Computed values

Calculations on InTl$_{2}$CsCl$_{4}$ [P2/m] with r²SCAN+rVV10 yield a computed electronic band gap of 2.52 eV.

Calculations on Fr3Am(PO4)2 [P-3m1] with r²SCAN yield a computed electronic band gap of 0.84 eV.